Within LAK on r²SCAN geometries, an In atom (with a share of the trapped electrons; neighbours O at 2.10, 2.15, 2.24 and 2.41 Å; nearest metal In at 2.81 Å; 2.6 Å from the defect) at interstitial H (charge -1; as a hydroxyl; nearest metals Ga at 2.4 Å, In at 2.5 Å, In at 2.6 Å, In at 2.6 Å and In at 2.9 Å) in amorphous In-Ga oxide (In:Ga = 2:1) (remark: such values missed their lab check, which had only other elements; a learned potential made the glass; it may ionize in a larger cell; metals trap two of the electrons, and in HSE06 such forms are almost never as stable as charge +1) is found to have a ¹¹⁵In NQCC (C_Q) of -334 MHz and an electric field gradient asymmetry parameter of 0.60.

An In atom (bonded to 6 O; 3.76 Å from the defect) at an O vacancy (charge 0; the missing O was bonded to 2 In and 1 Ga; nearest metals In at 1.6 Å, Ga at 1.6 Å, In at 2.3 Å, In at 3.2 Å and Ga at 3.5 Å) in a-In-Ga-O (cation ratio In:Ga = 3:1) was studied in DFT (r2SCAN) (remark: such values missed their lab check, which had only other elements; a learned potential made the glass), where its ¹¹⁵In NQCC (C_Q) equals -141 MHz and its electric field gradient asymmetry parameter equals 0.65.

Within LAK on r²SCAN geometries, an In atom (bonded to 6 O; 3.31 Å from the defect) at interstitial H (charge -1; as H on metal; nearest metals Ga at 1.7 Å, In at 1.9 Å, Ga at 3.0 Å, Ga at 3.3 Å and In at 3.3 Å) in a-In-Ga-O (cation ratio In:Ga = 1:2) (remark: such values missed their lab check, which had only other elements; a learned potential made the glass; usually not the lowest form at this charge) is found to have a ¹¹⁵In NQCC (C_Q) of -298 MHz.

An In atom (bonded to 5 O at 2.07 to 2.20 Å) in amorphous InGaZnO_x (In/Ga/Zn molar ratio 1/4/1) (defect-free, quenched sample 6) was studied in LAK on r²SCAN geometries (remark: such values missed their lab check, which had only other elements; a learned potential made the glass), where its ¹¹⁵In NQCC (C_Q) equals 176 MHz.

An In atom (bonded to 5 O at 2.04 to 2.54 Å) in amorphous InGaZnO_x (In/Ga/Zn molar ratio 4/1/1) (defect-free, quenched sample 7) was studied in r²SCAN with semicore states (remark: such values missed their lab check, which had only other elements; a learned potential made the glass), where its ¹¹⁵In NQCC (C_Q) equals 173 MHz.

Within HSE06 on r²SCAN geometries, an In atom (bonded to 5 O; 2.68 Å from the defect) at interstitial H (charge -1; as a hydroxyl; nearest metals Zn at 2.5 Å, In at 2.7 Å, In at 2.9 Å, In at 2.9 Å and In at 3.1 Å) in a-In-Zn-O (cation ratio In:Zn = 5:1) (remark: such values missed their lab check, which had only other elements; a learned potential made the glass; it may ionize in a larger cell; metals trap two of the electrons, and in HSE06 such forms are almost never as stable as charge +1; includes a lasting rearrangement of the glass) is found to have a ¹¹⁵In NQCC (C_Q) of 337 MHz.

Within LAK on r²SCAN geometries, an In atom (bonded to 6 O; 3.79 Å from the defect) at an O vacancy (charge +2; the missing O was bonded to 3 In; nearest metals In at 2.0 Å, In at 2.5 Å, In at 3.4 Å, In at 3.5 Å and In at 3.7 Å) in amorphous In-Zn oxide (In:Zn = 2:1) (remark: such values missed their lab check, which had only other elements; a learned potential made the glass) is found to have a ¹¹⁵In NQCC (C_Q) of -124 MHz.

Within r²SCAN with semicore states, an In atom (bonded to 6 O at 2.01 to 2.60 Å) in a-In2O3 (defect-free, quenched sample 5) (remark: such values missed their lab check, which had only other elements; a learned potential made the glass) is found to have a ¹¹⁵In NQCC (C_Q) of -402 MHz.

An In atom (bonded to 6 O; 3.88 Å from the defect) at an O vacancy with one H 2.6 Å away (charge -1; as H on metal; the missing O was bonded to 3 In and 1 Zn; the metals nearest to the vacant site are In at 1.8 Å, Zn at 2.3 Å, In at 2.3 Å, In at 2.6 Å and Zn at 2.8 Å) in amorphous In-Ga-Zn oxide (In:Ga:Zn = 2:1:3) was studied in HSE06 on r²SCAN geometries (remark: such values missed their lab check, which had only other elements; a learned potential made the glass; it may ionize in a larger cell; metals trap two of the electrons, and in HSE06 such forms are almost never as stable as charge +1), where its ¹¹⁵In NQCC (C_Q) equals 236 MHz.

An In atom (bonded to 6 O; 3.88 Å from the defect) at interstitial H (charge -1; as H on metal; nearest metals Ga at 1.5 Å, In at 2.0 Å, In at 2.8 Å, Ga at 3.1 Å and In at 3.5 Å) in amorphous In-Ga oxide (In:Ga = 1:1) was studied in LAK on r²SCAN geometries (remark: such values missed their lab check, which had only other elements; a learned potential made the glass; usually not the lowest form at this charge), where its ¹¹⁵In NQCC (C_Q) equals 304 MHz.

An In atom (bonded to 6 O; 3.76 Å from the defect) at interstitial H (charge -1; as H on metal; nearest metals In at 1.7 Å, Ga at 2.4 Å, Ga at 2.9 Å, In at 2.9 Å and In at 3.2 Å) in amorphous InGaZnO_x (In/Ga/Zn molar ratio 3/1/1) was studied in LAK on r²SCAN geometries (remark: such values missed their lab check, which had only other elements; a learned potential made the glass; usually not the lowest form at this charge), where its ¹¹⁵In NQCC (C_Q) equals 161 MHz.

Within LAK on r²SCAN geometries, an In atom (bonded to 5 O; 3.02 Å from the defect) at an O vacancy holding one H (charge +1; as H on metal; the missing O was bonded to 1 In and 2 Ga; nearest metals Ga at 1.6 Å, In at 2.5 Å, Ga at 2.8 Å, Ga at 2.8 Å and In at 3.2 Å) in amorphous In-Ga-Zn oxide (In:Ga:Zn = 2:3:1) (remark: such values missed their lab check, which had only other elements; a learned potential made the glass; includes a lasting rearrangement of the glass) is found to have a ¹¹⁵In NQCC (C_Q) of 170 MHz.

Within LAK on r²SCAN geometries, an In atom (bonded to 6 O at 2.06 to 2.32 Å) in amorphous InGaZnO_x (In/Ga/Zn molar ratio 3/2/1) (defect-free, quenched sample 7) (remark: such values missed their lab check, which had only other elements; a learned potential made the glass) is found to have a ¹¹⁵In NQCC (C_Q) of 222 MHz.

Within LAK on r²SCAN geometries, an In atom (bonded to 4 O and 1 H; to 5 O without the defect; 1.84 Å from the defect) at an O vacancy holding two H (charge 0; as two H on metals; the missing O was bonded to 2 In and 1 Zn; nearest metals Zn at 1.8 Å, In at 1.9 Å, In at 2.4 Å, In at 3.1 Å and Zn at 3.6 Å) in a-In-Zn-O (cation ratio In:Zn = 1:2) (remark: such values missed their lab check, which had only other elements; a learned potential made the glass) is found to have a ¹¹⁵In NQCC (C_Q) of -199 MHz.

Within LAK on r²SCAN geometries, an In atom (bonded to 7 O; 3.95 Å from the defect) at an O vacancy with one H 2.5 Å away (charge -1; as H on metal; the missing O was bonded to 3 In; the metals nearest to the vacant site are In at 1.9 Å, In at 2.2 Å, In at 2.4 Å, In at 2.5 Å and Ga at 3.6 Å) in amorphous In-Ga-Zn oxide (In:Ga:Zn = 5:1:6) (remark: such values missed their lab check, which had only other elements; a learned potential made the glass; it may ionize in a larger cell; metals trap two of the electrons, and in HSE06 such forms are almost never as stable as charge +1; includes a lasting rearrangement of the glass) is found to have a ¹¹⁵In NQCC (C_Q) of -172 MHz.

Within DFT (r2SCAN), an In atom (neighbours O at 2.02, 2.07, 2.22 and 2.22 Å; H at 1.74 Å; nearest metal Ga at 3.00 Å; 1.74 Å from the defect) at an O vacancy holding one H (charge -1; as H on metal; the missing O was bonded to 3 In; nearest metals In at 1.7 Å, In at 1.8 Å, In at 2.2 Å, Zn at 3.1 Å and In at 3.2 Å) in amorphous InGaZnO4 (remark: such values missed their lab check, which had only other elements; a learned potential made the glass; it may ionize in a larger cell; metals trap two of the electrons, and in HSE06 such forms are almost never as stable as charge +1) is found to have a ¹¹⁵In NQCC (C_Q) of -293 MHz and an electric field gradient asymmetry parameter of 0.72.

An In atom (bonded to 6 O at 2.09 to 2.40 Å) (the lower in coupling of 2 such) in amorphous In-Ga-Zn oxide (In:Ga:Zn = 10:1:1) (defect-free, quenched sample 6) was studied in LAK on r²SCAN geometries (remark: such values missed their lab check, which had only other elements; a learned potential made the glass), where its ¹¹⁵In NQCC (C_Q) equals -142 MHz.

An In atom (bonded to 5 O; to 6 O without the defect; 2.28 Å from the defect) at an O vacancy (charge +2; the missing O was bonded to 1 In and 2 Ga; nearest metals In at 2.3 Å, Ga at 2.5 Å, Ga at 2.9 Å, Ga at 3.1 Å and Ga at 3.3 Å) in a-In-Ga-O (cation ratio In:Ga = 1:5) was studied in LAK on r²SCAN geometries (remark: such values missed their lab check, which had only other elements; a learned potential made the glass; includes a lasting rearrangement of the glass), where its ¹¹⁵In NQCC (C_Q) equals -189 MHz.

An In atom (bonded to 6 O at 2.12 to 2.36 Å) in amorphous InGaZnO_x (In/Ga/Zn molar ratio 1/1/2) (defect-free, quenched sample 8) was studied in r²SCAN with semicore states (remark: such values missed their lab check, which had only other elements; a learned potential made the glass; the sign means little, as η is near 1), where its ¹¹⁵In NQCC (C_Q) equals -166 MHz.

An In atom (bonded to 6 O at 2.08 to 2.47 Å) in a-In-Zn-O (cation ratio In:Zn = 1:1) (defect-free, quenched sample 5) was studied in LAK on r²SCAN geometries (remark: such values missed their lab check, which had only other elements; a learned potential made the glass), where its ¹¹⁵In NQCC (C_Q) equals 231 MHz.